HSE06 gives Al2As2GaP in Cm a calculated smallest direct gap of 2.274 eV.
PBE0 predicts that ordered AlAs0.25Sb0.75 in P3m1 has a calculated smallest direct gap of 1.560 eV.
HSE06 predicts that I4Na2Pb in Cmmm ((001) plane strained biaxially by -1.2%) has a calculated smallest direct gap of 3.751 eV.
HLE16 predicts that c-trizirconium tetranitride ((001) plane strained biaxially by +1%) has a calculated smallest direct gap of 0.783 eV. As measured, unstrained Zr3N4 (cubic (c-Zr3N4), I-43d) has a band gap of 1.6 eV.
HISS+SOC predicts that Cl4HgTi2 in C2/m (under an applied pressure of 1.5 GPa) has a calculated smallest direct gap of 0.983 eV.
HLE16 gives LiTiRhPb in F-43m (at 2.5 GPa) a calculated smallest direct gap of 1.146 eV.
GW (G₀W₀@r2SCAN) gives BrF5 in Cmc21 a calculated smallest direct gap of 7.657 eV.
r2SCAN predicts that MgSTe4Zn4 in I-4 has a calculated smallest direct gap of 2.015 eV.
HSE06 gives Ag3AsS2Te2 in C2 a calculated smallest direct gap of 1.009 eV.
optB88-vdW gives AuCaCsTe2 in Cmme a calculated smallest direct gap of 1.796 eV.
HSE06 predicts that ordered Sn0.0625Ge0.75Si0.1875 in P3m1 has a calculated smallest direct gap of 0.153 eV.
MS0 predicts that Ba2GeO6Si in Fm-3m has a calculated smallest direct gap of 0.425 eV.